DFT results

[PBEsol] ZnSnBr6 (#148): density = 5.037 g/cm³, mean distance to the nearest neighbour = 2.609 Å, lattice constant a = 6.538 Å, lattice constant c = 17.73 Å, mean distance from the Br site to its 2 nearest neighbours = 2.625 Å
[N12] VZrPtS6 (P3m1), on the lattice of HfZrPtS6: magnetic moment = 0.12 μB/atom